Calculations on Pb on Si's site at the stacking fault (4,1) on (0001) in silicon carbide in P6₃mc (4H polytype, Zhdanov stacking sequence running towards the silicon face, in the 0 charge state) with HSE06 on r2SCAN geometries (VASP) (remark: not checked against measurements) yield an E_seg (site nearest the SF plane vs. bulk h site, negative = bound) of 0.049 eV and a ΔE_seg = E(lowest-energy site near fault) − E(bulk hexagonal site) of 0.001 eV. With rev-vdW-DF2, we obtain for substitutional Hf at a top-layer Ni site of the Ni-terminated δ-Ni₂Si(100) surface (indexed with b < a < c) (remark: this method missed its lab check on pure metals) an energy of segregation from the corresponding site 4.4 Å deep to this site (negative if favorable) of -0.26 eV. With rev-vdW-DF2, we obtain for S-doped stepped Rh(211) (one substitutional dopant in the top plane) (remark: this method missed its lab check on pure metals; reference state: run without spin, though it may be magnetic) an energy of segregation from the corresponding site 4.5 Å deep to this site (negative if favorable) of -3.01 eV. With r2SCAN meta-GGA, we obtain for Au on Mo's site at the coherent twin boundary on (112) in molybdenum in Im-3m (remark: not checked against measurements) a ΔE_seg (site adjacent to the fault plane, nearest position, negative = segregation favored) of -0.490 eV and a minimum segregation energy among sites near the fault, negative if attractive of -0.548 eV. Calculations on Si on Sb's site at the antiphase boundary on (110) in GaSb in F-43m (charge -1) with r2SCAN (VASP) (remark: not checked against measurements) yield a ΔE_seg (site adjacent to the fault plane, nearest position, negative = segregation favored) of -0.114 eV. Calculations on one Al atom filling a single Zr vacancy 4.3 Å beneath the Si-terminated (021) facet of ZrSi₂ (axes c < a < b) with r2SCAN+rVV10 on rescaled rev-vdW-DF2 geometries (remark: the same calculation in rev-vdW-DF2 missed its lab check on pure metals; reference state: metastable, as a structure with a displaced host atom lies lower) yield an energy of segregation from the corresponding site 4.6 Å deep to this site (negative if favorable) of 0.10 eV. Calculations on Co on Ir's site at the antiphase boundary on (110) in AlIr in Pm-3m (fault vector 1/2[1-11], slid laterally off the ideal configuration) with PBEsol on r2SCAN geometries (remark: not checked against measurements; the reference site may not be converged; this method finds another magnetic state) yield a ΔE_seg (site adjacent to the fault plane, nearest position, negative = segregation favored) of 0.148 eV and a minimum segregation energy among sites near the fault, negative if attractive of 0.146 eV. With r2SCAN meta-GGA, we obtain for Y on Ru's site at the top of the slip by 1/3[1-100] on (0001) in Ru in P63/mmc (remark: not checked against measurements; the reference site may not be converged) a ΔE_seg (site adjacent to the fault plane, nearest position, negative = segregation favored) of -1.122 eV and a change in fault energy per 1% of sites, estimated for a dilute random solid solution of -60.6 mJ/m².